First-principles data

Formula & System & Functional & Remark & Result \\
\hline
rock-salt MgO & (001) film at -2% biaxial strain, space group I4/mmm & r2SCAN+rVV10 & not checked against measurements & strain energy with respect to the stress-free structure 18.3 meV per formula unit; in-plane stress (σ$_{xx}$ + σ$_{yy}$)/2 (tensile positive) -8.4 GPa \\
single O dopant replacing a host atom 2.2 Å under the Ta(110) surface & O relaxes off the site & RPBE on rescaled rev-vdW-DF2 geometries & the same calculation in rev-vdW-DF2 missed its lab check on pure metals & incorporation energy of O in place of Ta (vs. gaseous H$_2$O less H$_2$ for O, crystalline Ta for the removed atom) 1.02 eV; segregation energy relative to the equivalent site 4.6 Å below the surface (negative if this site is favored) 0.10 eV \\
amorphous oxide with a metal composition of In:Ga:Zn = 10:1:1 & O atom (bonded to 3 In and 1 Zn at 2.13 to 2.28 Å), defect-free, quenched sample 2 & LAK on r2SCAN geometries & such values missed their lab check; a learned potential made the glass & ¹⁷O quadrupole coupling constant (C_Q) 4.18 MHz \\
c-boron nitride & P at the B position, charge +2, no free-carrier scattering, 1e20 defects/cm³ & HSE06 (partly with r2SCAN force constants) + T-matrix and Boltzmann transport & the same calculation in r2SCAN missed its lab check on dopants that give free carriers; the defect's scattering is probably a little low & phonon thermal conductivity at 300 K with mean free paths limited to 20 nm by boundary scattering 59.5 W m-1 K-1; phonon thermal conductivity at 300 K with mean free paths limited to 100 nm by boundary scattering 156 W m-1 K-1; phonon thermal conductivity at 300 K with mean free paths limited to 1000 nm by boundary scattering 326 W m-1 K-1 \\